Sr2NiAuAl4 (Pm) was studied in DFT (PBEsol), where its volume per atom equals 21.5 Å^3/atom.
Within HSE06+D3, Hf₃TiS₆Se₂ (#8) is found to have a volume per atom of 22.7 Å^3/atom.
Zn2InPN4 (Pmn21) was studied in PET-MAD-S 1.6 (machine-learned potential), where its volume per atom equals 11.5 Å^3/atom.
Within DFT (PBEsol), Pb2Cd6Se4Te3S (Fmm2) is found to have a volume per atom of 32.3 Å^3/atom.
Ba₃SbClBr₂ (#123) was studied in DFT (PBEsol), where its volume per atom equals 41.8 Å^3/atom.
Within hybrid DFT (HSE06), MnAlB (#10) is found to have a volume per atom of 10.7 Å^3/atom.
Within PET-OMAD-S (machine-learned potential), Al3PAs2 (Imm2) is found to have a volume per atom of 22.0 Å^3/atom.
Within PET-OMat-S (machine-learned potential), CrCo₄ (#87) is found to have a volume per atom of 10.9 Å^3/atom.
Within r2SCAN+rVV10, TlHCl₂ (#11) is found to have a volume per atom of 24.7 Å^3/atom.
InGeTe₃ (#11) was studied in PET-OMAD-S (machine-learned potential), where its volume per atom equals 29.6 Å^3/atom.
Ca₃Pd₂Sn₃ (#12) was studied in PET-OMAD-S (machine-learned potential), where its volume per atom equals 24.2 Å^3/atom.
Within SevenNet-l3i5+D3(BJ) (machine-learned potential), YHOSe (#11) is found to have a volume per atom of 16.7 Å^3/atom.
Within SevenNet-l3i5 (machine-learned potential), ordered Ni₃In₀.₅Ga₀.₅ (#123) is found to have a volume per atom of 12.2 Å^3/atom.
MoO₂F₂ (#63) was studied in r2SCAN+rVV10, where its volume per atom equals 12.5 Å^3/atom.
Within hybrid DFT (HSE06), HfTiNiSi2 (Pmc21) is found to have a volume per atom of 14.6 Å^3/atom.
Zr₄GeC₂As (#187) was studied in DFT (PBEsol), where its volume per atom equals 16.1 Å^3/atom.
Within SevenNet-0 (machine-learned potential), Co₃Ge₄ (#12) is found to have a volume per atom of 14.3 Å^3/atom.
Y₃In₂N₅ (#71) was studied in DFT (PBEsol), where its volume per atom equals 13.7 Å^3/atom.
ZrWMoS₆ (#8) was studied in r2SCAN+rVV10, where its volume per atom equals 19.4 Å^3/atom.
FeGa₄Al (#140) was studied in vdW-DF2, where its volume per atom equals 18.0 Å^3/atom.
Li2AlGaSeTe3 (P1) was studied in hybrid DFT (HSE06), where its volume per atom equals 28.1 Å^3/atom.
Bi₃InSb₂Te₉ (#8) was studied in r2SCAN+D3(BJ), where its volume per atom equals 33.6 Å^3/atom.
CuCdHgAlS4 (I-4) was studied in PET-MAD-S 1.6 (machine-learned potential), where its volume per atom equals 21.7 Å^3/atom.
Within vdW-DF2, Hf3Zr3GaSb2 (P-62m) is found to have a volume per atom of 23.1 Å^3/atom.
Within DFT (PBEsol), TaMo₅ (#12) is found to have a volume per atom of 15.6 Å^3/atom.
Within DFT (r2SCAN), NbMoAs₂ (#7) is found to have a volume per atom of 16.8 Å^3/atom.
Within PET-MAD-S 1.6 (machine-learned potential), AuAl (#129) is found to have a volume per atom of 16.9 Å^3/atom.
Zr₂VCo₃ (#166) was studied in AM05, where its volume per atom equals 13.8 Å^3/atom.
Cu₂AsSe₂S (#36) was studied in PET-OMat-S (machine-learned potential), where its volume per atom equals 22.5 Å^3/atom.
Within DFT (r2SCAN), CdZn₂S₃ (#9) is found to have a volume per atom of 21.3 Å^3/atom.
Within SevenNet-l3i5 (machine-learned potential), Rb₄I₃BrF₄ (#38) is found to have a volume per atom of 30.7 Å^3/atom.
BaAgCuSe₂ (#67) was studied in MACE-MPA-0 (machine-learned potential), where its volume per atom equals 25.6 Å^3/atom.